Computed values

| Crystal | Space group | System | Method | Remark | Result |
|---|---|---|---|---|---|
| Y11MnGa20O48 | C2 | - | r2SCANh | - | calculated E_g 2.70 eV |
| rhombohedral SnH6C2P2O6 | #148 | - | HSE06 | - | calculated E_g 6.55 eV |
| tetragonal Ca2OTe | #129 | - | r2SCAN | - | modulus of rigidity (G) 20 GPa; Young's modulus 54 GPa |
| monoclinic LiSbP2O8 | #12 | (001) surface plane, a different cut | r2SCAN | may be polar | surface formation energy 1.01 J/m^2 |